## PtPdHg<sub>2</sub> [C2/m]
PET-OMAD-S (machine-learned potential) results
volume: 17 Å³ per atom

## GaAlAsSb [R3m], +1% biaxial strain in the (10-10) plane
PET-MAD-S 1.6 (machine-learned potential) results
volume: 26 Å³ per atom

## KNbO3 [P4mm], -2.4% biaxial strain in the (001) plane
HSE06@PBE results
calculated band gap: 3.6 eV

## PdNi<sub>2</sub> [C2/c], -1.6% biaxial strain in the (010) plane
EAM (force field) results
energy relative to the unstrained cell: 5.223 meV/atom
mean in-plane stress, positive in tension: -4.306 GPa

## TiGe [P6<sub>3</sub>/mmc]
r²SCAN results
density of states within about 0.2 eV of the Fermi level: 0.260 states/eV per atom
mean Fermi velocity: 3.091 10⁵ m/s

## Zn<sub>3</sub>P<sub>2</sub> [Pn-3m], at 12 GPa
GGA-PBE results
density of states within about 0.2 eV of the Fermi level: 0.113 states/eV per atom

## Ni<sub>2</sub>OSCl<sub>2</sub> [Pmm2]
revTPSS results
density of states within about 0.2 eV of the Fermi level: 0.411 states/eV per atom
spin polarisation near the Fermi level: 28.51 %
largest spin moment on one atom: 0.570 μB

## Cu<sub>2</sub>InAlO<sub>4</sub> [P-3m1], +1.5% biaxial strain in the (10-10) plane
SevenNet-l3i5 (machine-learned potential) results
volume: 12 Å³ per atom

## ZrBeSi [P6<sub>3</sub>/mmc]
SCAN results
volume: 14 Å³ per atom

## TiFe2Sn3Bi [Pnma]
GGA-PBE results
volume: 22 Å³ per atom

## Ni3CdGe4O8 [Pm]
GGA-PBE results
remark: not the ground state
formation energy: -0.8 eV per atom

## TiNiP<sub>2</sub>S<sub>6</sub> [C2]
GGA-PBEsol results
calculated smallest direct gap: 0.392 eV